DFT results

At the r2SCAN+rVV10 level, a C atom (in C4H12N2Si; bonded to 3 H and N; C-N 1.46 Å; one of 2 alike) of reacted SiH2(NMe2)2 (split into C4H12N2Si (on O and Ru) and 2 × H (on Ru)) on (2×2)-O_hcp/Ru(0001) at θ_O = 0.25 (coverage = 0.99/nm2) (remark: other products may be lower) shows a length of the shortest carbon–hydrogen bond of 1.09 Å, a longest C–H bond length of 1.10 Å and a Δz above the uppermost heavy atom of the adsorbate-free surface of 3.1 Å.